Relaxed structures from a DFT study of interstitial O near the interface of SiO2 on Si0.5Ge0.5(001) strained to Si

They can include metastable forms and reference structures, such as a clean host or a free molecule. Learned potentials proposed many of the starting structures, and made any amorphous part.

A periodic cell (Ge88H12O139Si178), relaxed in HSE06:
417
Lattice="10.8886 10.8886 0 -10.8886 10.8886 0 0.5626 0.159 30.5215" pbc="T T T"
O 2.94 8 0.026
O -8.025 8.151 0.154
O -2.566 2.642 0.274
Si 4.148 9.056 0.343
O -2.536 13.568 0.27
Si 1.721 7.03 0.569
Si -6.952 9.31 0.637
Si -6.474 15.028 0.618
Si 4.393 14.995 0.631
Si 1.702 17.954 0.597
Si -9.566 12.106 0.706
Si -1.482 3.749 0.842
Si -3.364 7.348 0.77
Si -1.707 9.11 0.754
Si 1.201 12.295 0.762
Si -3.604 12.419 0.777
Si 7.249 12.383 0.783
Si -3.35 18.212 0.781
Si -1.734 19.99 0.753
Si -1.499 14.704 0.867
O 3.569 10.396 0.999
Si 2.811 5.366 1.876
Ge 5.644 8.141 1.937
Ge -5.26 8.215 1.943
Si 2.811 16.272 1.876
Si -2.567 5.493 2.01
Ge 0.189 8.239 1.95
Si -8.083 10.861 2.017
Si -2.596 16.388 2.039
Ge 0.139 19.103 1.971
Si -2.595 10.815 2.129
Si 8.281 10.802 2.131
Si 2.666 11.143 2.136
Ge -5.181 13.665 2.053
Ge 5.703 13.666 2.071
Ge 0.093 2.609 2.164
Ge -0.006 13.597 2.261
Ge 4.193 6.748 3.318
Ge -6.681 6.76 3.313
Si 1.527 4.056 3.384
Ge -1.147 6.8 3.418
Si -9.402 9.537 3.436
Si 1.482 9.588 3.445
Ge -6.683 12.269 3.371
Si 1.516 14.999 3.416
Si -3.874 4.157 3.47
Si -4.006 9.546 3.479
Si 6.84 9.55 3.459
Ge 4.182 12.382 3.471
Si -3.897 15.038 3.485
Ge -1.19 17.694 3.452
Ge 9.613 12.148 3.57
Ge -1.313 12.157 3.612
Si 2.876 8.194 4.743
Ge 0.182 5.39 4.841
Si -8.016 8.169 4.755
Si -2.572 8.194 4.791
Si 8.269 8.206 4.797
Si -8.017 13.642 4.801
Ge -5.349 16.318 4.848
Ge 5.56 16.326 4.837
Si -2.577 2.766 4.86
Ge -5.354 10.893 4.869
Ge 5.514 10.909 4.866
Si -2.61 13.659 4.894
Si 2.852 13.731 4.876
Ge 0.162 16.307 4.874
Ge 0.141 21.687 4.93
Ge 0.134 10.822 4.953
Si -1.225 4.072 6.249
Ge -3.905 6.823 6.222
Ge 1.571 6.815 6.207
Si -6.735 9.512 6.216
Si 4.15 9.523 6.222
Ge -9.348 12.255 6.235
Si -6.715 14.972 6.243
Ge -3.928 17.709 6.232
Ge 1.564 17.711 6.238
Si -1.288 9.492 6.283
Ge -3.951 12.275 6.277
Ge 1.534 12.281 6.256
Ge 6.954 12.278 6.251
Si -1.238 14.966 6.264
Si 4.189 15.028 6.281
Si -1.299 20.382 6.271
Si -2.58 5.407 7.622
Ge -5.313 8.216 7.63
Ge 0.143 8.166 7.635
Ge 5.563 8.219 7.636
Si -8.047 10.846 7.637
Si 2.839 10.858 7.641
Si -2.593 16.301 7.632
Ge 0.127 19.066 7.642
Ge 0.149 2.743 7.663
Si 2.866 5.429 7.652
Si -2.604 10.868 7.663
Si 8.285 10.873 7.656
Ge 0.137 13.642 7.683
Ge -5.331 13.662 7.669
Ge 5.575 13.667 7.656
Si 2.868 16.344 7.688
Si 1.54 4.081 9.05
Ge -1.242 6.772 9.036
Si 1.505 9.524 9.04
Ge -6.722 12.248 9.03
Ge 4.177 12.258 9.024
Ge -1.249 17.663 9.042
Si 1.501 20.415 9.043
Ge 4.197 6.819 9.069
Si -3.946 9.545 9.057
Si 6.942 9.549 9.053
Ge -1.267 12.247 9.083
Ge 9.627 12.249 9.074
Si -3.914 14.981 9.056
Si 1.541 14.974 9.062
Si 6.984 14.983 9.052
Ge 4.207 17.727 9.087
Si -2.596 8.171 10.402
Si 8.288 8.176 10.403
Si 2.872 2.75 10.455
Ge 0.147 5.388 10.454
Si 2.84 8.216 10.46
Ge 0.137 10.843 10.472
Ge -5.336 10.897 10.453
Ge 5.553 10.9 10.45
Si 2.878 13.639 10.456
Si -2.601 13.651 10.485
Si 8.293 13.652 10.481
Ge -5.284 16.313 10.47
Ge 0.144 16.281 10.46
Ge 5.611 16.311 10.469
Si 2.839 19.113 10.469
Ge 0.136 21.737 10.472
Si -1.294 9.487 11.813
Si 9.594 9.491 11.812
Si 4.159 9.585 11.85
Si -1.233 4.077 11.878
Si 4.218 4.079 11.858
Ge -3.881 6.812 11.875
Ge 1.537 6.781 11.856
Si -6.73 9.588 11.858
Ge -9.333 12.244 11.858
Ge 1.559 12.241 11.855
Ge -3.979 12.293 11.889
Ge 6.91 12.296 11.886
Si -1.235 14.966 11.88
Si 4.221 14.968 11.86
Ge -3.886 17.703 11.875
Ge 1.539 17.669 11.86
Ge 0.063 8.123 13.214
Ge -5.318 8.247 13.191
Ge 5.569 8.25 13.191
Si -2.663 10.804 13.178
Si 8.225 10.808 13.177
Ge 0.062 19.014 13.212
Ge 0.167 2.729 13.254
Si -2.545 5.418 13.293
Si 2.915 5.413 13.257
Si -8.026 10.896 13.33
Si 2.864 10.892 13.328
Ge 0.17 13.616 13.253
Si -2.548 16.308 13.291
Si 2.916 16.298 13.261
Ge -5.34 13.69 13.374
Ge 5.548 13.69 13.378
Ge -1.28 12.139 14.506
Ge 9.605 12.142 14.506
Si 1.589 4.069 14.635
Ge 4.261 6.858 14.625
Si 1.46 9.45 14.555
Si 1.589 14.953 14.641
Ge 4.262 17.744 14.627
Si 1.459 20.339 14.553
Si -3.98 9.536 14.657
Si 6.907 9.54 14.655
Si -3.873 15.037 14.735
Si 7.017 15.038 14.738
Ge -1.249 6.782 14.765
Ge -6.722 12.289 14.827
Ge 4.162 12.288 14.832
Ge -1.252 17.675 14.762
Si 0.051 10.724 15.865
Si 0.054 21.62 15.86
Si 2.8 8.175 15.972
Si -2.519 13.548 15.957
Si 8.372 13.551 15.961
Si 2.798 19.063 15.97
Ge 0.248 5.378 16.076
Ge -5.071 5.717 16.118
Ge 5.824 5.725 16.112
Si -2.638 8.237 16.077
Si 8.253 8.247 16.075
Ge 0.246 16.269 16.072
Si 3.019 3.007 16.204
Ge -5.27 10.879 16.169
Ge 5.62 10.883 16.17
Si 3.005 13.885 16.224
O 1.094 0.894 16.562
O 1.082 11.77 16.587
Si -0.804 3.605 17.234
Si -0.81 14.498 17.228
Si 4.235 4.611 17.343
Si 1.831 6.576 17.382
Si -6.906 9.601 17.361
Si 3.986 9.603 17.363
Si -1.456 9.75 17.357
Si 9.435 9.762 17.355
Si -3.573 12.052 17.407
Si 7.314 12.059 17.41
Si 4.228 15.494 17.353
Si 1.828 17.467 17.381
Si 0.821 2.009 17.704
O 2.306 2.67 17.694
Si 0.798 12.893 17.719
O 2.287 13.548 17.713
Ge -3.943 7.179 17.778
Ge 6.948 7.185 17.774
O 3.073 5.641 17.897
O -2.471 10.933 17.897
O 8.419 10.943 17.897
O 3.068 16.529 17.899
H -7.814 10.56 18.047
H 3.077 10.561 18.047
H -1.233 4.006 18.585
O -5.87 14.856 18.615
H -1.237 14.905 18.577
O 5.015 14.863 18.629
O 1.106 7.201 18.696
O -0.896 8.946 18.673
O -4.081 12.897 18.705
O 6.803 12.905 18.707
O 1.105 18.099 18.693
O -0.896 19.844 18.67
Si -5.546 8.552 18.893
Si 5.343 8.553 18.896
O 0.388 1.216 19.041
O 0.319 12.112 19.051
O -3.342 4.474 19.418
Si -0.249 7.664 19.431
Si -4.564 14.29 19.368
Si 6.321 14.293 19.379
O -3.339 15.359 19.397
Si -0.249 18.563 19.428
O -1.286 6.408 19.465
O -1.285 17.305 19.46
Si -2.862 16.905 19.64
Si -2.865 6.02 19.655
O -4.953 9.847 19.73
O 5.946 9.844 19.73
O -6.111 7.524 20.046
O 4.769 7.53 20.049
Si 0.081 1.241 20.619
Si 0.042 12.125 20.637
O 0.169 8.139 20.917
O 9.373 12.052 20.932
O -5.036 13.994 20.867
O 5.85 13.992 20.877
O 0.169 19.046 20.911
O -1.544 12.069 21.011
O 0.688 2.615 21.183
O -3.122 6.315 21.243
Si -5.243 10.406 21.226
Si 5.678 10.399 21.232
O -10.141 10.787 21.248
O 0.709 10.772 21.242
O 0.685 13.486 21.184
O -3.125 17.187 21.227
O -6.231 11.677 21.284
O 4.684 11.664 21.307
O 3.272 13.827 21.539
O -7.617 13.865 21.514
Si -6.297 7.666 21.651
Si 4.598 7.667 21.657
Si -6.162 13.232 21.73
Si 4.738 13.219 21.749
O -3.84 10.886 21.837
O 7.089 10.884 21.819
O 1.614 4.979 21.927
Si 0.052 9.433 21.876
O 1.617 15.836 21.919
Si 0.087 20.336 21.88
O 3.075 7.275 22.017
O 3.077 18.125 22.001
Si 1.801 3.359 22.074
O -5.95 9.2 22.053
O 4.984 9.19 22.066
O -1.528 9.701 22.117
Si -2.286 11.129 22.114
Si 8.64 11.159 22.078
Si 1.798 14.217 22.083
O 9.405 9.738 22.156
O -5.328 6.689 22.484
O 5.559 6.666 22.471
Si -3.838 6.112 22.686
Si -3.84 16.974 22.668
Si 2.359 6.085 22.843
Si 2.373 16.934 22.831
O -3.881 4.557 23.15
O -3.883 15.419 23.134
O 0.782 9.159 23.28
O -5.662 13.407 23.259
O 5.249 13.409 23.273
O 0.843 20.031 23.263
O 8.793 11.943 23.472
O 1.55 2.834 23.576
O 3.5 5.257 23.632
O -2.145 11.813 23.56
O 1.525 13.696 23.583
O 3.505 16.09 23.62
O -3.121 17.815 23.846
O -3.134 6.961 23.87
O 1.407 17.567 23.947
O 1.38 6.713 23.955
Si -4.667 14.371 24.097
Si 6.237 14.383 24.108
H 1.989 3.26 24.316
H 1.968 14.104 24.33
Si 0.722 18.938 24.441
Si 0.687 8.076 24.468
O -0.808 18.598 24.721
O -0.836 7.732 24.79
Si 8.153 12.107 24.935
O -3.67 13.427 24.941
O 7.249 13.448 24.947
Si -2.783 12.077 25.009
Si 3.964 5.138 25.162
Si -2.277 7.209 25.218
O -5.529 15.229 25.164
O 5.366 15.224 25.182
Si 3.947 15.98 25.159
Si -2.243 18.082 25.174
O 7.269 10.773 25.26
O -3.682 10.79 25.456
O 2.776 4.26 25.843
O 4.146 6.601 25.806
O 1.375 8.661 25.788
O 4.072 17.448 25.8
O 1.397 19.51 25.771
O 2.78 15.086 25.85
O -2.152 5.8 26.02
O -1.544 12.326 26.014
O 9.38 12.311 25.966
O -2.111 16.696 26.013
O 8.026 8.361 26.109
O -2.907 8.355 26.182
O -5.42 8.795 26.248
O 5.529 8.872 26.253
Si 6.993 9.583 26.334
H 2.862 10.626 26.348
Si -3.984 9.536 26.445
H -8.016 10.576 26.403
O 0.813 2.67 26.646
O 0.801 13.553 26.655
Si -6.32 7.615 26.919
Si 4.621 7.689 26.912
Si -8.712 9.405 26.947
Si 2.189 9.46 26.931
Si -0.684 2.208 27.104
Si 2.078 3.557 27.117
Si -0.696 13.114 27.131
Si 2.076 14.416 27.14
O -1.49 3.579 27.45
Si -1.89 5.154 27.48
O 3.303 8.414 27.513
O -1.483 14.494 27.478
Si -1.865 16.073 27.486
O -7.617 8.35 27.555
O 7.17 10.329 27.763
O -7.703 13.504 27.814
O -3.954 10.155 27.948
O 3.161 13.459 27.851
O 5.375 14.924 27.947
O -5.531 15.041 27.918
O -5.474 6.741 27.999
O 5.457 6.837 28.018
O 1.648 4.723 28.133
O 1.171 9.976 28.085
O 1.113 20.794 28.062
O -0.672 5.996 28.17
O 1.654 15.593 28.15
O -0.641 16.905 28.177
O -3.249 5.315 28.334
O 10.388 12.04 28.326
O 5.351 12.212 28.33
O -5.457 12.344 28.268
O -3.23 16.254 28.327
O -0.507 12.066 28.355
Si -6.265 13.719 28.512
Si 4.604 13.625 28.556
Si -4.814 16.341 28.592
Si 6.053 16.261 28.592
Si 6.28 11.015 28.923
Si -4.705 11.113 29.014
Si 0.582 5.486 29.065
Si 11.044 10.743 29.058
Si 0.197 10.794 29.084
Si 0.612 16.399 29.078
O 5.414 9.77 29.507
O 9.931 9.746 29.699
O -0.898 9.77 29.712
O 1.388 6.668 29.811
O -5.781 10.22 29.834
O 1.445 17.588 29.788
H -3.102 7.255 29.865
H -3.093 18.12 29.879
O 7.225 11.722 30.02
O -3.622 11.785 29.998
O -0.026 4.432 30.112
O -6.446 14.039 30.09
O 4.432 13.976 30.128
O -0.003 15.392 30.168
O 5.769 16.221 30.193
O -5.095 16.268 30.195
H 2.498 2.278 30.256
H 2.348 13.409 30.341
O -9.908 11.22 30.356
O 1.009 11.318 30.375
